HSE predicts that Cs2SiP2 in Ibam has a computed bandgap energy of 2.01 eV. r²SCAN predicts that a (11-20)-oriented surface of CoTcO3 in R3c has a specific surface energy of 1.59 J m⁻². r2SCAN+U gives Li5Fe3(PO4)4 in P21/c (remark: the magnetic order is undecided) a largest local moment of 4.03 μ_B, a saturation magnetization of 0.20 T and an E(lowest non-FM order) − E(FM) of -5 meV per magnetic atom. r2SCAN+rVV10 gives BiPtAlSe4 in I4/mcm a volumetric mass density of 7.16 g/cm^3, an energy above the convex hull of competing phases of 137 meV per atom and a cohesive energy of 3.83 eV/atom.